1. reaction Ni(PF3)4(g) + 1/2 Si2Cl6(g) + 3/2 H2(g) → NiSi(s) + 4 PF3(g) + 3 HCl(g): r²SCAN+rVV10//rev-vdW-DF2 (remark: this method missed its lab check, putting depositions too far uphill) Gibbs reaction energy at 200 °C, all gases at 1 bar each 0.67 eV, Gibbs reaction energy at 300 °C, all gases at 1 bar each 0.04 eV, Gibbs reaction energy at 400 °C, all gases at 1 bar each -0.57 eV
2. the reaction 1/2 [RhCl(CO)2]2(g) + HCHO(g) → Rh(s) + 3 CO(g) + 1/2 H2(g) + HCl(g): optB88-vdW//rev-vdW-DF2 (remark: this method missed its lab check, putting depositions too far uphill) Gibbs reaction energy at 200 °C, all gases at 1 bar each -0.17 eV, Gibbs reaction energy at 300 °C, all gases at 1 bar each -0.58 eV